{"compound": "wurtzite MgTe", "system": "(0001) biaxial strain, ε = +1.5%", "method": "PET-OMAD-S+D3(BJ) (machine-learned potential)", "lowest optical phonon at the zone centre (negative if imaginary) [cm⁻¹]": 31.03, "mean lattice thermal conductivity at 300 K [W/(m K)]": 6.801, "lattice thermal conductivity across the c axis at 300 K [W/(m K)]": 6.720, "lattice thermal conductivity along the c axis at 300 K [W/(m K)]": 6.965, "mean lattice thermal conductivity at 300 K with a single isotope of each element [W/(m K)]": 7.005}
{"compound": "monoclinic ordered SrMgPtSi1.5Ge0.5", "space_group": "C2, No. 5", "method": "DFT (PBEsol)", "lowest optical phonon at the zone centre (negative if imaginary) [cm⁻¹]": 76.48}
{"compound": "Pt2Au3", "space_group": "R-3m", "method": "EAM (force field)", "lowest optical phonon at the zone centre (negative if imaginary) [cm⁻¹]": 28.00}
{"compound": "monoclinic Ba2SnO4", "space_group": "P2_1/m, No. 11", "system": "4 GPa", "method": "DFT (PBEsol)", "lowest optical phonon at the zone centre (negative if imaginary) [cm⁻¹]": -68.06, "mean electronic relative permittivity": 3.869, "long-wavelength refractive index (mean over directions)": 1.967}
{"compound": "tetragonal Ba2LaO3F", "space_group": "P4/nmm, No. 129", "method": "r2SCAN meta-GGA", "lowest optical phonon at the zone centre (negative if imaginary) [cm⁻¹]": -102.6, "mean electronic relative permittivity": 3.502, "long-wavelength refractive index (mean over directions)": 1.871, "birefringence (extraordinary less ordinary index)": -0.029}
{"compound": "orthorhombic ZrMoS4", "space_group": "Pmmn, No. 59", "system": "+3.6% uniaxial deformation along [100]", "method": "rVV10", "lowest optical phonon at the zone centre (negative if imaginary) [cm⁻¹]": 24.34}
{"compound": "orthorhombic Sc2TiTe4", "space_group": "Cmmm, No. 65", "system": "cell parameters taken from Sc2HfTe4", "method": "r2SCAN meta-GGA", "lowest optical phonon at the zone centre (negative if imaginary) [cm⁻¹]": 37.68}
{"compound": "TiCu2Al", "space_group": "Fm-3m", "system": "+1.6% biaxial strain in the (001) plane, other dimensions held", "method": "HISS", "lowest optical phonon at the zone centre (negative if imaginary) [cm⁻¹]": 140.5}
{"compound": "orthorhombic LuAlO3", "space_group": "Imma, No. 74", "method": "DFT (PBEsol)", "lowest optical phonon at the zone centre (negative if imaginary) [cm⁻¹]": 70.35, "mean electronic relative permittivity": 4.225, "long-wavelength refractive index (mean over directions)": 2.056, "experiment": "LuAlO3 (Pnma): refractive index = 1.94 (single crystal, at 365 nm, Ce-activated)"}
{"compound": "SrCuN", "space_group": "P42/mmc", "method": "MACE-MPA-0 (machine-learned potential)", "lowest optical phonon at the zone centre (negative if imaginary) [cm⁻¹]": 94.27}
{"compound": "monoclinic Ba2AgAuO4", "space_group": "C2/m, No. 12", "system": "under +3.38% shear between [100] and [001]", "method": "PBE0+SOC", "lowest optical phonon at the zone centre (negative if imaginary) [cm⁻¹]": 45.78}
{"compound": "trigonal Hf2TiSe3Te3", "space_group": "P3m1, No. 156", "system": "+4.5% strain along the [11-20] axis, no transverse cell relaxation", "method": "rVV10", "lowest optical phonon at the zone centre (negative if imaginary) [cm⁻¹]": 15.58}
{"compound": "δ-Al3Ni2", "space_group": "P-3m1, No. 164", "system": "-3% uniaxial deformation along [11-20]", "method": "DFT (PBEsol)", "lowest optical phonon at the zone centre (negative if imaginary) [cm⁻¹]": 201.7}
{"compound": "trigonal BaSi2", "space_group": "P-3m1", "system": "+1.5% biaxial strain in the (10-10) plane", "method": "DFT (PBEsol)", "lowest optical phonon at the zone centre (negative if imaginary) [cm⁻¹]": 137.4}
{"compound": "TiNiPt5", "space_group": "P4/mmm", "method": "PET-OMat-S (machine-learned potential)", "lowest optical phonon at the zone centre (negative if imaginary) [cm⁻¹]": 68.41}
{"compound": "orthorhombic YSeI", "space_group": "Pmmn, No. 59", "method": "optB88-vdW", "lowest optical phonon at the zone centre (negative if imaginary) [cm⁻¹]": 40.24}
{"compound": "hexagonal Zr2S", "space_group": "P6_3/mmc, No. 194", "system": "+1.5% uniaxial deformation along [0001]", "method": "DFT-LDA", "lowest optical phonon at the zone centre (negative if imaginary) [cm⁻¹]": 75.01}
{"compound": "BaIr3B2", "space_group": "P6/mmm", "method": "DFT-LDA", "lowest optical phonon at the zone centre (negative if imaginary) [cm⁻¹]": 88.30}
{"compound": "tetragonal Pd2PtSn", "space_group": "P4/mmm, No. 123", "method": "HISS", "lowest optical phonon at the zone centre (negative if imaginary) [cm⁻¹]": 96.38}
{"compound": "Cd2SnGeP4", "space_group": "I-4", "system": "+3.6% biaxial strain in the (100) plane", "method": "r2SCAN meta-GGA", "lowest optical phonon at the zone centre (negative if imaginary) [cm⁻¹]": 63.22}
{"compound": "monoclinic PS2", "space_group": "C2/m, No. 12", "method": "PBEsol+D3(BJ)", "lowest optical phonon at the zone centre (negative if imaginary) [cm⁻¹]": -112.9}
{"compound": "LuSc3N4", "space_group": "P4/mmm", "method": "r2SCAN meta-GGA", "lowest optical phonon at the zone centre (negative if imaginary) [cm⁻¹]": 147.4}
{"compound": "rhombohedral CsRb2LuI6", "space_group": "R3, No. 146", "method": "DFT (PBEsol)", "lowest optical phonon at the zone centre (negative if imaginary) [cm⁻¹]": 24.53, "mean electronic relative permittivity": 3.117, "long-wavelength refractive index (mean over directions)": 1.766, "birefringence (extraordinary less ordinary index)": -0.002}
{"compound": "orthorhombic Mn2B2Si", "space_group": "Cmmm, No. 65", "system": "-2.4% biaxial strain in (001), no Poisson relaxation", "method": "r2SCAN meta-GGA", "lowest optical phonon at the zone centre (negative if imaginary) [cm⁻¹]": 213.4}
{"compound": "hexagonal KLaO2", "space_group": "P6_3/mmc, No. 194", "method": "DFT (PBEsol)", "lowest optical phonon at the zone centre (negative if imaginary) [cm⁻¹]": 35.56, "mean electronic relative permittivity": 3.754, "long-wavelength refractive index (mean over directions)": 1.938, "birefringence (extraordinary less ordinary index)": -0.214}
{"compound": "trigonal AuPbAs", "space_group": "P3m1, No. 156", "method": "r2SCAN meta-GGA", "lowest optical phonon at the zone centre (negative if imaginary) [cm⁻¹]": 46.30}
{"compound": "NiNb", "space_group": "P21/m", "method": "r2SCAN meta-GGA", "lowest optical phonon at the zone centre (negative if imaginary) [cm⁻¹]": 94.56}
{"compound": "BaZn3In", "space_group": "I4mm", "method": "DFT (PBEsol)", "lowest optical phonon at the zone centre (negative if imaginary) [cm⁻¹]": 37.54}
{"compound": "monoclinic KBr2", "space_group": "C2/m, No. 12", "method": "HSE06 hybrid DFT", "lowest optical phonon at the zone centre (negative if imaginary) [cm⁻¹]": 28.69}
{"compound": "cubic TiCo4Ga", "space_group": "F-43m, No. 216", "method": "DFT (PBEsol)", "lowest optical phonon at the zone centre (negative if imaginary) [cm⁻¹]": 36.48}
{"compound": "BaSr3O4", "space_group": "Pm-3m", "system": "+1% biaxial strain in the (001) plane", "method": "HSE06 hybrid DFT", "lowest optical phonon at the zone centre (negative if imaginary) [cm⁻¹]": 83.52}
{"compound": "orthorhombic AsOF", "space_group": "Pna2_1, No. 33", "system": "+2% uniaxial deformation along [001]", "method": "r²SCAN+D3(BJ)", "lowest optical phonon at the zone centre (negative if imaginary) [cm⁻¹]": 51.91}